{"compound": "AlN(0001) surface with 3/4 of the topmost Al atoms terminated by NH2 and the remaining 1/4 by NH3", "system": "C atom (bonded to 3 H and Ga; one of 3 alike) of intact adsorbed GaMe3, at a coverage of 1.00/nm²", "method": "PBEsol ΔSCF on r2SCAN+rVV10 geometries", "remark": "its lab check passed, but had no case like this; the slab has an unscreened polarization field; the slab's own field lowers the top's lines by roughly 0.55 eV against the substrate's", "BE(C 1s) relative to E_vac of the surface prior to adsorption (single-line experimental calibration) [eV]": 287.53}
{"compound": "3C-silicon carbide", "system": "potassium-on-silicon substitution (K_Si), charge state +1, 2 unpaired electrons, free-carrier scattering neglected, defect concentration 1 × 10²⁰ cm⁻³, T = 300 K, RTA", "method": "HSE06 (partly with r2SCAN force constants) + T-matrix and Boltzmann transport", "remark": "the same calculation in r2SCAN missed its lab check on dopants that give free carriers; the defect's scattering is probably a little low; leaves out scattering by the defect's spin or reorientation; may not be converged in the phonon mesh", "phonon frequency at 50% cumulative lattice thermal conductivity [THz]": 2.1, "phonon mean free path at 50% cumulative thermal conductivity [nm]": 1700}
{"compound": "hydroxylated monoclinic HfO2(-111), with 2.3 terminal OH and 2.3 bridging OH per nm²", "system": "Cl atom (in Cl5Si2; bonded to Si, and to Hf of the surface; one of 2 alike) of the adsorbed product of the step O-H* + Si2Cl6 → O-Si(SiCl3)Cl2* + HCl (SiCl3 = trichlorosilyl), coverage 0.76 per nm²", "method": "r2SCAN+rVV10", "remark": "the product may have lower forms", "d_Cl-Si [Å]": 2.22, "chlorine–hafnium bond distance to the surface [Å]": 2.70, "z − z(top heavy atom of the adsorbate-free surface) [Å]": 0.8}
{"compound": "fragmentation of adsorbed Ti(CH3)2 into Ti(CH3) and CH3 adspecies on Si-terminated TiSi2(111), Strukturbericht C54", "method": "optB88-vdW//rev-vdW-DF2", "remark": "this method puts whole depositions too far uphill", "reaction energy at infinite separation of the adsorbed species [eV]": -0.30}
{"compound": "polar o-phase (Pca21) ZrO2 (011) film with 4 layers of metal ions and vacuum on both sides", "system": "polarization along c, per 38 Å² cell: 3 H2O on each side, 1 H⁺ removed from the positive side and added to the negative side", "method": "r2SCAN on r2SCAN+rVV10 geometries", "remark": "not checked against measurements", "γ_surf (mean of both faces, relative to the crystal and free H2O at 0 K) [J m-2]": -0.16, "E − E_ref (ref.: bulk monoclinic P21/c with isolated H2O at 0 K) [meV per cation]": -46.9, "ΔE_bulk of the parent phase relative to the m-phase (P21/c) [meV per cation]": 50.0}
{"compound": "the reaction MoO2Br2* + H* → MoO2Br* + HBr* on Si-terminated hexagonal MoSi2(10-11)", "method": "optB88-vdW//rev-vdW-DF2", "remark": "the same calculation in rev-vdW-DF2 missed its lab check", "ΔE‡ from the separately adsorbed reactants [eV]": 1.44}
{"compound": "dissociative ionization of gas-phase WO2S by electron impact to give WOS⁺ + O + 2e⁻", "method": "ωB97M-V//ωB97X-D3(BJ)", "remark": "not checked against measurements", "thermochemical threshold at 0 K [eV]": 14.63}
{"compound": "one Al interstitial in carbon-doped oxide (SiCOH) with one in four bridges being CH2", "system": "charge state +1, averaged over cells", "method": "PBEsol on r2SCAN geometries", "remark": "not checked against measurements; the glass is a bond-switching model", "migration barrier over 10 Å from the lowest-energy site [eV]": 3.02}
{"compound": "gas-phase reaction TaF4(NMe2) → TaHF4 + MeN=CH2", "method": "transition-state theory on ωB97M(2)//PBE0-D3(BJ)", "remark": "not checked against measurements; the saddle lies below the separated products", "log10 k_uni (s⁻¹) in the high-pressure limit at 200 °C": -8.0, "log10 k_uni (s⁻¹) in the high-pressure limit at 300 °C": -4.3, "log10 k_uni (s⁻¹) in the high-pressure limit at 400 °C": -1.7}
{"compound": "methylated amorphous SiO2 with 2.8 Si-CH3/nm² and 1.4 OH/nm² (model of SiOCH)", "system": "reaction O-H* + Ta(NMe2)5 → O-Ta(NMe2)4* + HNMe2 (Ta(NMe2)5 = pentakis(dimethylamido)tantalum) at a full inhibitor layer of (dimethylamino)trimethylsilane (bound by SiMe3(NMe2) + H* → SiC3H9* + C2H7N; 0.7 per nm²), cell footprint 1.45 nm², gas pressure set to 10 Pa", "method": "transition-state theory on ωB97M-V//r2SCAN+rVV10", "remark": "not checked against measurements; one patch of a glass that a learned potential made; the slab may have a lower form; with estimated vibrations", "Arrhenius activation energy of the reaction from the adsorbed state at 250 °C [eV]": 0.97, "log10 of the surface reaction rate constant relative to the adsorbed state, k in s⁻¹, T = 250 °C": 4.5, "log kb (base 10, backward reaction, s⁻¹) at 250 °C": 2.5, "log10 of the reactive sticking coefficient at 250 °C": -7.3}
{"compound": "Si(111) with one H on each top Si atom", "system": "etch step H(g) → H (on the site's own Si), with the surface's Si-Si (the named bond) parted, which frees SiH2(OH)2 (the first reaction of H• near the Si-Si back bond of (*Si)SiH(OH)2), 1.15 nm² supercell", "method": "HSE06-D3(BJ)//r2SCAN+rVV10", "remark": "not checked against measurements", "pre-reaction adsorption energy, negative for a bound state [eV]": 0.05}
{"compound": "bare Mo(110) surface", "system": "bis(tert-butylimido)bis(dimethylamido)molybdenum adsorbed on a full inhibitor layer of (dimethylamino)trimethylsilane (bound by SiMe3(NMe2) → SiC5H14N* + ½ H2; 2.0 per nm²), less one molecule per cell,, surface cell area 1.54 nm²", "method": "transition-state theory on optB88-vdW//r2SCAN+rVV10", "remark": "not checked against measurements; with estimated vibrations", "Arrhenius activation energy of molecular desorption at 250 °C [eV]": 3.09, "log10(k_des/s⁻¹) for molecular desorption at 150 °C": -13.6, "log10(k_des/s⁻¹) for molecular desorption at 250 °C": -6.5, "log10(k_des/s⁻¹) for molecular desorption at 350 °C": -1.7}
{"compound": "gas-phase dissociative electron attachment e⁻ + Mg(vinyl)Cl → MgCl + C2H3⁻", "method": "PBE0-D3(BJ)//ωB97X-D3(BJ)", "remark": "not checked against measurements", "thermochemical threshold at 0 K [eV]": 2.34}
{"compound": "the reaction SiH3F* → SiH3* + F* on Ru/Si-terminated CsCl-type RuSi(110)", "method": "optB88-vdW//rev-vdW-DF2", "remark": "not checked against measurements", "reaction energy at infinite separation of the adsorbed species [eV]": 0.43}
{"compound": "clean α-Al2O3(0001)", "system": "C atom (bonded to 3 H and C; one of 2 alike) of intact adsorbed ZnEt2, at a coverage of 0.73/nm²", "method": "HSE06 ΔSCF on r2SCAN+rVV10 geometries", "remark": "not checked against measurements; at best metastable, as a reacted form is lower", "core-level C 1s binding-energy shift (relative to C bonded to 3 H and C in gaseous ZnEt2) [eV]": -0.18}
{"compound": "amorphous InGaZnO4 of low density (5.24 g/cm³)", "system": "O atom (bonded to 1 Ga and 2 Zn; 3.11 Å from the defect) at an O vacancy holding one H (charge +1; as H on metal; the missing O was bonded to 1 In, 2 Ga and 1 Zn; nearest metals Ga at 2.0 Å, Ga at 2.0 Å, Zn at 2.1 Å, In at 2.4 Å and Zn at 3.7 Å)", "method": "r²SCAN", "remark": "not checked against measurements; a learned potential made the glass; the structure isn't a minimum in HSE06; without the cell's charged background, about 0.2 eV higher per unit of positive charge; with the core hole its sign may differ", "initial-state ΔBE(O 1s) vs. the O mean in the defect-free film [eV]": 0.24, "initial-state O 1s core-level shift (CLS) from the same atom's binding energy in the pristine structure [eV]": 0.17}